Calculated properties

* hexagonal manganese nitride (Mn3N) [P-6m2], (11-20) surface, 5.1 Å thin film: DFT-HSE06 density of states within about 0.2 eV of the Fermi level 0.198 states/eV per atom, spin polarisation near the Fermi level 48.03 %
* tetragonal Ti6CBi2 (101) [I4/mmm], 14.5 Å thin film: SOGGA (remark: doubtful: the average over energy may be far from the value at the Fermi level itself, and can even change the other way) density of states within about 0.2 eV of the Fermi level 1.093 states/eV per atom
* tetragonal Hf3Pd5 intermetallic [P4/mmm], (110) surface, 4.8 Å thin film: mBEEF density of states within about 0.2 eV of the Fermi level 0.797 states/eV per atom
* Ta2WC3 [I4/mmm], (001) surface, 6.6 Å film: TM density of states within about 0.2 eV of the Fermi level 0.436 states/eV per atom
* tetragonal ruthenium monosulfide [P4/nmm], atomically thin sheet, 4 ML: DFT (LDA) density of states within about 0.2 eV of the Fermi level 0.319 states/eV per atom
* hexagonal YbZnPb intermetallic [P63mc], (10-10) surface, 16.3 Å thin film: DFT-r2SCAN (remark: doubtful) density of states within about 0.2 eV of the Fermi level 2.578 states/eV per atom
* tetragonal Fe8Ir intermetallic [I4/mmm], (100) surface, 8.5 Å thin film: DFT-r2SCAN density of states within about 0.2 eV of the Fermi level 0.724 states/eV per atom, spin polarisation near the Fermi level -59.50 %, largest spin moment on one atom 3.263 μB
* tetragonal MoRu4Al3 intermetallic [I4/mmm], (100) surface, 8.5 Å thin film: HISS density of states within about 0.2 eV of the Fermi level 0.363 states/eV per atom
* monoclinic Hf2TaS4Se2 [C2/m], atomically thin sheet, 3 ML: r2SCAN+SOC density of states within about 0.2 eV of the Fermi level 0.335 states/eV per atom
* tetragonal yttrium nickel nitride (Y2NiN2) [I4/mmm], (110) surface, 9.7 Å thin film: r2SCAN+rVV10 density of states within about 0.2 eV of the Fermi level 0.132 states/eV per atom
* monoclinic Fe3Ir8 intermetallic [C2/m], (100) surface, 8.1 Å thin film: PBEsol+SOC density of states within about 0.2 eV of the Fermi level 1.276 states/eV per atom, largest spin moment on one atom 2.710 μB, largest orbital moment on one atom, in size 0.105 μB
* tetragonal Ag2In2Sn intermetallic [P4/mbm], (100) surface, 4.1 Å thin film: DFT-r2SCAN (remark: doubtful) density of states within about 0.2 eV of the Fermi level 0.496 states/eV per atom
* hexagonal ordered Ta1.5Nb0.5CN (11-20) [P-6m2], 6.0 Å thin film: DFT-PBEsol density of states within about 0.2 eV of the Fermi level 0.652 states/eV per atom
* monoclinic Ti4Nb2CN5 (100) [C2/m], 4.5 Å thin film: DFT-PBEsol (remark: doubtful) density of states within about 0.2 eV of the Fermi level 0.522 states/eV per atom
* tetragonal CrNi5 intermetallic [P4/mmm]: DFT-r2SCAN density of states within about 0.2 eV of the Fermi level 1.133 states/eV per atom, spin polarisation near the Fermi level -37.62 %, largest spin moment on one atom 0.815 μB
* cubic magnesium ruthenium cobalt germanide (MgRuCoGe) [F-43m], (110) surface, 10.4 Å thin film: DFT-HSE06 density of states within about 0.2 eV of the Fermi level 0.394 states/eV per atom
* orthorhombic zirconium tantalum silicide (Zr3TaSi2) [Fmm2], (110) surface, 4.5 Å thin film: DFT-PBEsol density of states within about 0.2 eV of the Fermi level 0.918 states/eV per atom
* orthorhombic ZrAuGa intermetallic [Pnma], (001) surface, 11.8 Å thin film: WC density of states within about 0.2 eV of the Fermi level 0.859 states/eV per atom
* cubic NbW intermetallic [Fd-3m]: HLE17 density of states within about 0.2 eV of the Fermi level 0.616 states/eV per atom, mean Fermi velocity 7.970 10⁵ m/s
* tetragonal zirconium nickel copper silicide (ZrNiCuSi2) [I-4m2], (100) surface, 3.7 Å thin film: DFT-HSE06 density of states within about 0.2 eV of the Fermi level 0.282 states/eV per atom
* alpha-titanium [P63/mmc]: HISS density of states within about 0.2 eV of the Fermi level 0.510 states/eV per atom, mean Fermi velocity 4.743 10⁵ m/s
* rhombohedral Ba4Zn2In intermetallic [R-3m]: BEEF-vdW density of states within about 0.2 eV of the Fermi level 0.940 states/eV per atom
* monoclinic Ta2Nb7 intermetallic [C2/m], (010) surface, 9.3 Å thin film: DFT-r2SCAN (remark: doubtful) density of states within about 0.2 eV of the Fermi level 1.380 states/eV per atom
* Fe3Pt2Pd intermetallic, thin (101)-oriented layer, thickness ≈ 10 Å, indexed as {301} in the underlying tetragonal cell, Ag substituted for the outermost Pt: DFT-PBEsol density of states within about 0.2 eV of the Fermi level 0.784 states/eV per atom, spin polarisation near the Fermi level -56.28 %, largest spin moment on one atom 3.054 μB